tetragonal LiZn$_{2}$GaO$_{4}$ (I-42m, no. 121) was studied in SevenNet-l3i5 (machine-learned potential), where its shear modulus (Hill average) equals 41.30 GPa, its Young's modulus (Hill average) equals 109.8 GPa, its elastic constant C11 equals 132.9 GPa, its elastic constant C12 equals 87.49 GPa, its elastic constant C13 equals 96.79 GPa and its elastic constant C33 equals 141.8 GPa. monoclinic AsTeS (C2/m, no. 12) was studied in PET-OMAD-S (machine-learned potential) (remark: doubtful: it relaxed to a cell whose proportions differ from the given one's by over 8%), where its shear modulus (Hill average) equals 6.83 GPa, its Young's modulus (Hill average) equals 18.76 GPa, its Poisson's ratio (Hill average) equals 0.372, its longitudinal speed of sound in a polycrystal equals 2.542 km/s, its transverse speed of sound in a polycrystal equals 1.146 km/s and its elastic Debye temperature equals 131.7 K. triclinic Mg$_{2}$ZnCd$_{3}$S$_{2}$Se$_{4}$ (P1, no. 1) was studied in PET-OMat-S+D3(BJ) (machine-learned potential), where its shear modulus (Hill average) equals 16.44 GPa, its Young's modulus (Hill average) equals 44.81 GPa, its highest zone-centre vibration of the computed cell equals 357.8 cm⁻¹, its energy of mixing from MgCd2SSe2 and MgZn2SSe2 in the Cmc21 structure equals 3.032 meV/atom, its Poisson's ratio (Hill average) equals 0.363 and its longitudinal speed of sound in a polycrystal equals 4.109 km/s. Within EAM (force field), orthorhombic CoNiCu (Imm2, no. 44) is found to have a shear modulus (Hill average) of 71.33 GPa, a Young's modulus (Hill average) of 186.6 GPa, a Poisson's ratio (Hill average) of 0.308, a longitudinal speed of sound in a polycrystal of 5.374 km/s, a transverse speed of sound in a polycrystal of 2.830 km/s and an elastic Debye temperature of 420.3 K. monoclinic In$_{5}$Al$_{3}$P$_{8}$ (Cm, no. 8) was studied in GFN1-xTB (tight binding), where its shear modulus (Hill average) equals 28.72 GPa, its Young's modulus (Hill average) equals 75.62 GPa, its Poisson's ratio (Hill average) equals 0.316, its Vickers hardness (empirical estimate) equals 4.337 GPa, its longitudinal speed of sound in a polycrystal equals 5.267 km/s and its transverse speed of sound in a polycrystal equals 2.730 km/s. Within PET-OMAD-S (machine-learned potential), orthorhombic ZrPdSi (Pnma, no. 62) is found to have a shear modulus (Hill average) of 86.40 GPa, a Young's modulus (Hill average) of 218.8 GPa, a Poisson's ratio (Hill average) of 0.266, a longitudinal speed of sound in a polycrystal of 5.903 km/s, a transverse speed of sound in a polycrystal of 3.333 km/s and an elastic Debye temperature of 437.4 K. Within PET-OMAD-S (machine-learned potential), orthorhombic CsBeCl$_{3}$ (Cmc2$_{1}$, no. 36) is found to have a shear modulus (Hill average) of 4.30 GPa, a Young's modulus (Hill average) of 11.18 GPa, a Poisson's ratio (Hill average) of 0.299, a longitudinal speed of sound in a polycrystal of 2.299 km/s, a transverse speed of sound in a polycrystal of 1.231 km/s and an elastic Debye temperature of 133.2 K. Within PET-OMat-S (machine-learned potential), BaYPd2P2 (P-3m1) is found to have a shear modulus (Hill average) of 31.06 GPa, a Young's modulus (Hill average) of 82.97 GPa, an elastic constant C11 of 145.9 GPa, an elastic constant C12 of 92.24 GPa, an elastic constant C13 of 49.53 GPa and an elastic constant C33 of 108.2 GPa. rhombohedral SrCaNCl (R-3m, no. 166) was studied in PET-MAD-S 1.6 (machine-learned potential), where its shear modulus (Hill average) equals 37.30 GPa, its Young's modulus (Hill average) equals 91.29 GPa, its energy relative to the P63mc structure equals -4.40 meV/atom, its Poisson's ratio (Hill average) equals 0.224, its longitudinal speed of sound in a polycrystal equals 5.478 km/s and its transverse speed of sound in a polycrystal equals 3.268 km/s. Within EAM (force field), tetragonal W$_{3}$Mo$_{5}$ (P4mm, no. 99) is found to have a shear modulus (Hill average) of 134.3 GPa, a Young's modulus (Hill average) of 348.1 GPa, an elastic constant C11 of 476.9 GPa, an elastic constant C12 of 187.4 GPa, an elastic constant C13 of 188.2 GPa and an elastic constant C33 of 478.4 GPa. cubic Mn$_{2}$RhIn (F-43m, no. 216) was studied in PET-OMat-S (machine-learned potential) (remark: not the ground state), where its shear modulus (Hill average) equals 28.11 GPa, its Young's modulus (Hill average) equals 79.27 GPa, its elastic constant C11 equals 152.4 GPa, its elastic constant C12 equals 144.2 GPa, its elastic constant C44 equals 75.20 GPa and its Poisson's ratio (Hill average) equals 0.410. CaCd2Sb2 (C2/m) was studied in DFT-PBEsol, where its shear modulus (Hill average) equals 19.99 GPa, its Young's modulus (Hill average) equals 52.27 GPa, its highest zone-centre vibration of the computed cell equals 168.7 cm⁻¹, its Poisson's ratio (Hill average) equals 0.307, its longitudinal speed of sound in a polycrystal equals 3.447 km/s and its transverse speed of sound in a polycrystal equals 1.818 km/s. Within HSE06+D3(BJ), monoclinic MgVPO$_{2}$F$_{8}$ (Cm, no. 8) (remark: doubtful: the cell is unstable against strain in DFT) is found to have a shear modulus (Hill average) of 8.29 GPa, a Young's modulus (Hill average) of 21.68 GPa and a Poisson's ratio (Hill average) of 0.308. tetragonal In$_{2}$SbBi (P-4m2, no. 115) was studied in PET-OMAD-S (machine-learned potential), where its shear modulus (Hill average) equals 17.43 GPa, its Young's modulus (Hill average) equals 45.07 GPa, its elastic constant C11 equals 62.34 GPa, its elastic constant C12 equals 16.26 GPa, its elastic constant C13 equals 29.04 GPa and its elastic constant C33 equals 53.19 GPa. Within DFT-PBEsol, triclinic LuMoO$_{4}$F (P-1, no. 2) is found to have a shear modulus (Hill average) of 26.42 GPa, a Young's modulus (Hill average) of 70.34 GPa, a Poisson's ratio (Hill average) of 0.331, a longitudinal speed of sound in a polycrystal of 4.422 km/s and a transverse speed of sound in a polycrystal of 2.220 km/s. rhombohedral Be$_{5}$STe$_{4}$ (R3m, no. 160) was studied in MACE-MPA-0 (machine-learned potential), where its shear modulus (Hill average) equals 33.72 GPa, its Young's modulus (Hill average) equals 85.74 GPa, its elastic constant C11 equals 110.1 GPa, its elastic constant C12 equals 44.14 GPa, its elastic constant C13 equals 29.76 GPa and its elastic constant C33 equals 135.1 GPa.